Within RPBE + transition-state theory with r2SCAN vibrations, the Au vacancy on the Al/Au-terminated (10-1) surface of P21/m AuAl (ideal surface cut, minimum-energy termination, setting with β = 92°) (remark: the same calculation in r2SCAN missed its lab check on pure metals' adatoms; a lower path may exist; this ideal face wouldn't be stable in equilibrium) is found to have a log10[D_d (cm²/s)] across [010] at T = 300 °C of -8.1, a log10 surface mass diffusivity δD [cm³/s], stoichiometric crystal, across [010], 100 °C of -28.5, a log10 surface mass diffusivity δD [cm³/s], stoichiometric crystal, across [010], 300 °C of -21.9 and a log10 surface mass diffusivity δD [cm³/s], stoichiometric crystal, across [010], 400 °C of -20.0.
Within r2SCAN + transition-state theory with r2SCAN vibrations, an Ir vacancy (V(Ir)) in IrSi (Pnma) (remark: this method missed its lab check on diffusion in compounds; the perfect crystal would probably distort at 0 K; a lower path may exist; the crystal distorts easily, so it may depend on the cell; an unusually small prefactor, for which the harmonic approximation is untested) is found to have a log10 of the defect diffusion coefficient along the c axis in cm²/s at 300 °C of -30.0.
Within PBEsol + transition-state theory with r2SCAN vibrations, Cu-Al divacancy in Cu2Al3 (P-3m1) (remark: the same calculation in r2SCAN missed its lab check on diffusion in compounds; its lowest form is 2 × Cu vacancy plus Cu on Al's site; a lower path may exist) is found to have a base-10 logarithm of the point-defect diffusivity (cm²/s) at 300 °C for migration within the basal plane of -11.1.
Within RPBE + transition-state theory with r2SCAN vibrations, a native Cu interstitial (Cu(i)) in AlCu (C2/m) (β = 125°) (remark: the same calculation in r2SCAN missed its lab check on diffusion in compounds) is found to have a log10 of the defect diffusion coefficient along the b axis in cm²/s at 300 °C of -11.9.
Within RPBE + transition-state theory with r2SCAN vibrations, Zr_Al-V_Al pair in ZrAl3 (I4/mmm) (D0_23 structure) (remark: the same calculation in r2SCAN missed its lab check on diffusion in compounds; may not be converged with the cell's size) is found to have a log10 of the defect diffusion coefficient along the c axis in cm²/s at 300 °C of -20.2.
Si_Ta-V_Ta pair in TaSi2 (P6_222) was studied in r2SCAN + transition-state theory with r2SCAN vibrations (remark: this method missed its lab check on diffusion in compounds; a lower path may exist), where its log10 of the defect diffusion coefficient along the c axis in cm²/s at 300 °C equals -41.0.
Within r2SCAN + transition-state theory with r2SCAN vibrations, the Al surface vacancy on Al-terminated D0_22-Al3V(101) (non-reconstructed surface, lowest-γ termination) (remark: this method missed its lab check on pure metals' adatoms; a lower form of the defect may exist; uses lower magnetic states in which it wasn't relaxed; this ideal face wouldn't be stable in equilibrium) is found to have a log10[D_d (cm²/s)] across [010] at T = 300 °C of -9.2, a log10 surface mass diffusivity δD [cm³/s], stoichiometric crystal, across [010], 100 °C of -26.0, a log10 surface mass diffusivity δD [cm³/s], stoichiometric crystal, across [010], 300 °C of -20.1 and a log10 surface mass diffusivity δD [cm³/s], stoichiometric crystal, across [010], 400 °C of -18.5.
a single Si vacancy at the Si-terminated NiSi(101) surface (MnP type) (surface atoms displaced to the lowest-energy structure found in the as-cut cell) was studied in RPBE + transition-state theory with r2SCAN vibrations (remark: the same calculation in r2SCAN missed its lab check on pure metals' adatoms; this form of the face wouldn't be stable in equilibrium), where its log10 D of the defect itself, not weighted by its concentration, in cm²/s at 300 °C along [010] equals -5.6, its decimal logarithm of the thickness-weighted surface mass diffusivity δD in cm³/s at 100 °C, [010] direction, in the stoichiometric crystal equals -22.7, its decimal logarithm of the thickness-weighted surface mass diffusivity δD in cm³/s at 300 °C, [010] direction, in the stoichiometric crystal equals -19.1 and its decimal logarithm of the thickness-weighted surface mass diffusivity δD in cm³/s at 400 °C, [010] direction, in the stoichiometric crystal equals -18.1.
Aluminum–hafnium divacancy in HfAl3 (I4/mmm) (tetragonal D0_22-ordered, space group I4/mmm (No. 139)) was studied in PBEsol + transition-state theory with r2SCAN vibrations (remark: the same calculation in r2SCAN missed its lab check on diffusion in compounds; a lower path may exist), where its log10 of the defect diffusion coefficient along the c axis in cm²/s at 300 °C equals -20.0.
Si vacancy in TiSi2 (Fddd) (with a the shortest axis and c the longest) was studied in r2SCAN + transition-state theory with r2SCAN vibrations (remark: this method missed its lab check on diffusion in compounds), where its log10 of the defect diffusion coefficient along the b axis in cm²/s at 300 °C equals -5.5.
Within RPBE + transition-state theory with r2SCAN vibrations, the Sc vacancy defect on the CrB-type ScSi(001) surface terminated by both Sc and Si atoms (ideal bulk termination) (remark: the same calculation in r2SCAN missed its lab check on pure metals' adatoms; a lower path may exist) is found to have a log10[D_d (cm²/s)] across [100] at T = 300 °C of -23.5, a log10 surface mass diffusivity δD [cm³/s], stoichiometric crystal, across [100], 100 °C of -56.7, a log10 surface mass diffusivity δD [cm³/s], stoichiometric crystal, across [100], 300 °C of -39.9 and a log10 surface mass diffusivity δD [cm³/s], stoichiometric crystal, across [100], 400 °C of -35.3.
Within RPBE + transition-state theory with r2SCAN vibrations, aluminum–scandium divacancy in ScAl2 (Fd-3m) (remark: the same calculation in r2SCAN missed its lab check on diffusion in compounds) is found to have a log₁₀ of the defect's own diffusivity (cm²/s, not multiplied by defect concentration) at 300 °C of -9.1.